Calculated properties

Formula & Space group & experimental value & Theory & Remark & E_form [eV/atom] \\
\hline
NbCoSi & F-43m & - & LDA & - & -0.72 \\
Ba₃P₂ & No. 164 & Ba3P2 (phase not stated): formation enthalpy -118 kcal/mol (298 K) & WC & doubtful: it includes the strain energy of another functional's geometry & -1.00 \\
ordered InTe₀.₅Se₀.₂₅S₀.₂₅ & No. 160 & - & r2SCAN+D3(BJ) & - & -0.55 \\
Ge2SnS4 & C2/m & - & PBEsol & - & -0.31 \\
Sn₄Cu₂Bi & No. 166 & - & r2SCAN & - & 0.12 \\
BeZnSe2 & Pmc21 & - & PBEsol & - & -0.72 \\
InHg₂CuTe₄ & No. 121 & - & r2SCAN & - & -0.28 \\
Ge₃H₁₂GaN & No. 160 & - & rVV10 & - & 0.11 \\
CsAlSe2 & C2/c & - & optB88-vdW & doubtful: it includes the strain energy of another functional's geometry & -1.28 \\
SrGe₂Se₃ & No. 164 & - & optB88-vdW & - & -0.86 \\
GaZnAgTi & No. 47 & - & r2SCAN+rVV10 & - & -0.21 \\
Pb₃SnGe₈ & No. 8 & - & PBEsol & - & 0.16 \\
AuCa₂Sr & No. 99 & - & TM & doubtful: it includes the strain energy of another functional's geometry & -0.29 \\
Cs2ZnO2 & Ibam & - & r2SCAN & - & -1.40 \\
BaSrPtZn & R3m & - & LDA & - & -0.52 \\
NbTiHfC₃ & No. 107 & - & HSE06 & - & -0.91 \\
Ti₂MgCaO₆ & No. 146 & - & revTPSS & doubtful: it includes the strain energy of another functional's geometry & -3.05 \\
Zn₄AuAg₅ & No. 5 & - & LDA & doubtful: it includes the strain energy of another functional's geometry & -0.08 \\
Ga₂Au₅Cu & No. 139 & - & PBEsol & - & -0.07 \\
RhY₃Mg₃Si₂ & No. 189 & - & r2SCAN & - & -0.70 \\
CdNaAs & No. 187 & - & SCAN & - & -0.35 \\
W₂Ti₃ & No. 166 & - & r2SCAN & - & 0.00 \\
ordered CsLiSe₀.₅Te₀.₅ & No. 99 & - & r2SCAN & - & -1.32 \\
AlB₄N₅ & No. 160 & - & PET-OMat-S+D3(BJ) (machine-learned potential) & - & -1.16 \\
AuTa₂Zr₂ & No. 139 & - & r2SCAN & - & -0.23 \\
B₇NP₆ & No. 119 & - & r2SCAN+rVV10 & - & -0.40 \\
TaTiVN3 & P3 & - & vdW-DF-cx & doubtful: it includes the strain energy of another functional's geometry & -1.39 \\
ordered Hg₀.₂Zn₀.₈S₀.₂Se₀.₈ & No. 160 & - & GAM & - & -0.44 \\
Cd₃CoFe₂Rh₃Sc₃ & No. 44 & - & HSE06 & doubtful: it relaxed to a cell whose proportions differ from the given one's by over 8% & -0.41 \\
antiperovskite Mn3PtN & Pm-3m & - & MACE-MPA-0 (machine-learned potential) & not the ground state & -0.42 \\
ordered HfTa₀.₅Nb₀.₅C₂ & No. 25 & - & LDA & - & -0.87 \\
PbSn3SeS3 & Amm2 & - & PET-OMat-S (machine-learned potential) & - & -0.45 \\